Simulation summary

Q: What does DD-RSH-CAM give for Rh on In's site in In3AlAs4 (space group P-43m) (an ordered alloy)?
A: The shortest Rh–As bond length, q = -1 is 2.47 Å and the displacement of Rh from the lattice site in charge state -1 is 0.01 Å.

Task: estimate the r²SCAN result for Rh on Ga's site in luzonite Ga3AlAs4 (space group P-43m) (an ordered alloy) (remark: this charge state isn't settled).
Answer: shortest Rh–As bond length, q = 0 2.42 Å, displacement of Rh from the lattice site in charge state 0 0.01 Å, shortest Rh–As bond length, q = -1 2.43 Å and displacement of Rh from the lattice site in charge state -1 0.01 Å